DFT results

RPBE-D3(0) on r2SCAN+rVV10 geometries predicts that one Si atom on free-standing pristine monolayer 1H-WSe2 (where it lands) has a total magnetic moment of 2 μ_B.
LAK on r2SCAN geometries predicts that a Ga atom (bonded to 5 O; 2.65 Å from the defect) at an O vacancy holding one H (charge -1; as H on metal; the missing O was bonded to 3 In; nearest metals In at 2.1 Å, In at 2.6 Å, In at 2.6 Å, Ga at 2.6 Å and Ga at 3.1 Å) in a-In–Ga–Zn–O with cation ratio In:Ga:Zn = 2:1:3 (remark: such values missed their lab check; a learned potential made the glass; the structure isn't a minimum in HSE06; it may ionize in a larger cell; metals trap two of the electrons, and in HSE06 such forms are almost never as stable as charge +1) has a ⁷¹Ga NMR quadrupolar coupling parameter C_Q of 18.4 MHz.
HSE06-D3(BJ)//r2SCAN+rVV10 predicts that the reaction Sn* + 4 F* + 2 CF3COOH(g) → Sn vacancy + SnF2(CF3COO)2(g) + 2 HF(g) at a top Sn atom (originally bonded to 6 F) on SnF4(001) (1.65 nm² cell) (remark: r2SCAN+rVV10 missed its lab check on which materials etch) has an overall reaction energy per atom removed of 3.82 eV.
r2SCAN predicts that an O atom (bonded to 4 In; 3.28 Å from the defect) at interstitial H (charge +1; as a hydroxyl; nearest metals In at 2.4 Å, In at 2.6 Å, In at 2.7 Å, In at 2.9 Å and In at 3.0 Å) in In2O3 with an amorphous structure (remark: such values missed their lab check; a learned potential made the glass) has a NQCC C_Q for ¹⁷O of 3.24 MHz and a quadrupolar asymmetry of 0.72.
harmonic transition-state theory on r2SCAN+rVV10//rev-vdW-DF2 predicts that the reaction Ir(C2H4)2(Cp)* → Ir(C2H4)2* + (Cp)* on Ir(111) precovered with 3.7 NH per nm² (supercell area of 1.61 nm²) (remark: the same calculation in rev-vdW-DF2 missed its lab check on clean surfaces' barriers; the layer has a lower arrangement that the search missed; the search may have missed a lower arrangement of the layer; a lower path, on which other bonds change too, may exist; the saddle is mainly another motion than the bond's breaking; may be too fast, as any rise to the separated fragments isn't counted) has a lg(k_fwd/s⁻¹) at 200 °C of -3.9, a lg(k_fwd/s⁻¹) at 300 °C of -1.0, a lg(k_fwd/s⁻¹) at 400 °C of 1.0 and a log10 γ (reaction probability per gas-phase collision with the surface, no blocking by the layer, 300 °C) of -9.1.
HSE06 on r2SCAN geometries predicts that cubic BN (F-43m) with Ge on 1.56% of the N sites (1.3×10²¹ cm⁻³) (periodic array of neutral dopants, at the undoped r2SCAN lattice, site symmetry 3m, no spin-orbit coupling) (remark: not checked against measurements; another form is close in energy, and other methods may prefer it) has a calculated mean energy of the second-lowest majority-spin Ge p level in the gap (above the valence band edge) of 1.84 eV, a calculated bottom of the second-lowest majority-spin Ge p level in the gap (above the valence band edge) of 1.72 eV, a calculated top of the second-lowest majority-spin Ge p level in the gap (above the valence band edge) of 2.01 eV, a filling of the second-lowest majority-spin Ge p level in the gap of 100 % and a share on Ge of the second-lowest majority-spin Ge p level in the gap of 33 %.
optB88-vdW//rev-vdW-DF2 predicts that the reaction Ru(EtCp)2* + H* → Ru(EtCp)* + EtCpH* on Al/Ru-terminated RuAl(110) (EtCpH: 1-ethylcyclopentadiene) (remark: the same calculation in rev-vdW-DF2 missed its lab check; the path may rise further; only an estimate, as no saddle converged) has an E_act vs. separately adsorbed reactants of 2.02 eV.
RPBE predicts that orthorhombic InPd2 in Pnma, No. 62 (remark: not checked against measurements) has a spin-summed Fermi surface area of 22.4 Å⁻², a mean Fermi velocity vF of 6.59 ×10⁵ m/s and a density of states at the Fermi level of 0.449 states/(eV atom).
HSE06 gives Hf on Zr's site next to interstitial O in monoclinic ZrO2 in P21/c (charge -1, spin 1/2, about C1 symmetry, nucleus: Zr with 8 O at 2.07 to 2.36 Å, 2.21 Å from the atom with the most spin) (remark: this charge is never the stable one; the isotropic part is numerically unsure by about 3 MHz; the isotropic part lacks core polarization) a ⁹¹Zr isotropic hyperfine coupling constant of 12.6 MHz.
HSE06 gives an O vacancy with added H and F near the interface of monoclinic HfO2(001) on amorphous SiO2 (d = 0.2 Å from interface 1 into m-HfO2) (remark: one site in one model) a net magnetic moment (spin only) in charge state +1 of 1 μ_B and a Hirshfeld spin on the main spin-bearing atom, Si, q = +1 of 0.61 μ_B.
transition-state theory on rev-vdW-DF2//r2SCAN+rVV10 predicts that the reaction GeCl3* + H* → GeCl2* + HCl(g) (elimination from an adsorbed fragment; the group's Cl leaves with the other site's H) at neighbouring atoms of two dimers in one row (Ge-GeCl3 and Ge-H) on otherwise H-terminated Si(001)-(2×1) (cell area 2.36 nm²) (remark: not checked against measurements; its electronic state is in doubt; the products lie above the transition state) has a decimal log of the per-second rate constant for surmounting the reaction barrier at 400 °C of 1.1, a decimal log of the per-second rate constant for surmounting the reaction barrier at 600 °C of 4.1, a decimal log of the per-second rate constant for surmounting the reaction barrier at 800 °C of 6.0 and a decimal log of the per-second rate constant for surmounting the reaction barrier at 1000 °C of 7.4.
r2SCAN predicts that SnS-type Janus monolayer SnSiS2 having Si–S atoms on the top face and Sn–S atoms on the bottom face (structure relaxed starting from a polar configuration) (remark: not checked against measurements; another form is lower than the polar one) has a valence band maximum with respect to the top-surface vacuum level of -5.859 eV and an energy of the conduction band bottom with the top-side vacuum level set to zero of -4.636 eV.